Calculated properties

crystal & system & theory & remark & adsorption energy of the pre-reaction complex (negative if exothermic) [eV] & overall reaction energy (isolated reactants to isolated products) [eV] & ΔE on going from isolated reactants to isolated products at the preferred site among those tested [eV] & energy of reaction from infinitely separated reactants to surface-bound products prior to desorption [eV] & energy required to desorb the volatile reaction product [eV] \\
\hline
α-quartz SiO$_{2}$(0001) (bare, siloxane-bridged surface, no silanols) & etch step (*O)SiF3 + H2O(g) → *OH + SiF3(OH)(g) (H2O breaking the last Si-O back bond; once the site has reacted with 3 HF), A$_{cell}$ = 1.44 nm² & HSE06-D3(BJ)//r²SCAN+rVV10 & not checked against measurements & -0.57 & 0.19 & 0.09 & -0.44 & 0.64 \\